Calculated properties

Calculations on the Y-Rh-Pd compound Y3Rh2Pd (space group P4/mmm, no. 123) with r²SCAN yield an E_f of -0.9 eV per atom.